Calculated properties

At the transition-state theory with Eckart tunneling on ωB97M-V//ωB97X-D3(BJ) level, the formation of Ti(SiF2CH3)Cl3 from Ti(CH3)Cl3 and SiF2 via gas-phase insertion (remark: this method missed its lab check on rates; may be far slower at low pressure) shows a log10 of the bimolecular rate constant in cm³/(molecule·s) at 100 °C (high-pressure limit) of -15.9, a log10 of the bimolecular rate constant in cm³/(molecule·s) at 200 °C (high-pressure limit) of -15.5, a log10 of the bimolecular rate constant in cm³/(molecule·s) at 300 °C (high-pressure limit) of -15.3 and a log10 of the bimolecular rate constant in cm³/(molecule·s) at 400 °C (high-pressure limit) of -15.2.
According to transition-state theory with Eckart tunneling on CCSD(T)//ωB97X-D3(BJ), the gas-phase ligand exchange SiF4 + BBr3 → SiBrF3 + BBr2F (remark: not checked against measurements; its basis overbinds saddles with such heavy atoms, so the barrier is probably too low) has a log10 of the bimolecular rate constant in cm³/(molecule·s) at 100 °C (high-pressure limit) of -32.5, a log10 of the bimolecular rate constant in cm³/(molecule·s) at 200 °C (high-pressure limit) of -28.7, a log10 of the bimolecular rate constant in cm³/(molecule·s) at 300 °C (high-pressure limit) of -26.1 and a log10 of the bimolecular rate constant in cm³/(molecule·s) at 400 °C (high-pressure limit) of -24.3.
At the transition-state theory with Eckart tunneling on ωB97M-V//ωB97X-D3(BJ) level, the gas-phase ligand exchange via proton transfer Al(CH3)2Cl + (CH3)2NNH2 → Al(CH3N(CH3)NH)(CH3)Cl + CH4 (remark: this method missed its lab check on rates) shows a log10 of the bimolecular rate constant in cm³/(molecule·s) at 100 °C (high-pressure limit) of -17.2, a log10 of the bimolecular rate constant in cm³/(molecule·s) at 200 °C (high-pressure limit) of -16.9, a log10 of the bimolecular rate constant in cm³/(molecule·s) at 300 °C (high-pressure limit) of -16.7 and a log10 of the bimolecular rate constant in cm³/(molecule·s) at 400 °C (high-pressure limit) of -16.5.
At the transition-state theory with Eckart tunneling on r2SCAN-D4//ωB97X-D3(BJ) level, the exchange reaction RhF6(g) + TiCl4(g) → RhClF5(g) + TiCl3F(g) (remark: not checked against measurements; in ωB97M-V at 300 °C it's limited by collisions, so only an upper bound; overstated, as the saddle lies below the reactants; the pair may be trapped as a complex) shows a log10 of the bimolecular rate constant in cm³/(molecule·s) at 100 °C (high-pressure limit) of -15.4, a log10 of the bimolecular rate constant in cm³/(molecule·s) at 200 °C (high-pressure limit) of -15.0, a log10 of the bimolecular rate constant in cm³/(molecule·s) at 300 °C (high-pressure limit) of -14.7 and a log10 of the bimolecular rate constant in cm³/(molecule·s) at 400 °C (high-pressure limit) of -14.5.